crystal	case	theory	remark	result
Si (Fd-3m) doped with 1.85 at.% substitutional Bi (9.2×10²⁰ cm⁻³)	periodic neutral impurities, r2SCAN lattice of the undoped host	r2SCAN	-	mean normal strain (εxx + εyy + εzz)/3 on freeing the cell 0.422 %; solute lattice expansion coefficient (linear strain per solute number density) 4.60 Å^3
Cu	vacancy-mediated W diffusion on the Cu sublattice, path: the lowest for long-range travel	r2SCAN	a rival form or path lies close; the same calculation in PBEsol missed its lab check	lowest principal value of the elastic dipole difference, saddle point minus orientation-averaged ground state (positive = expansive) -6.6 eV; ΔP2 (ΔP1 ≤ ΔP2 ≤ ΔP3), principal values of the saddle-point elastic dipole minus the orientation-averaged ground-state dipole, positive = expansive -1.6 eV; max. principal value of the migration dipole tensor, transition state minus orientational average of the ground state (> 0 for expansion) 4.7 eV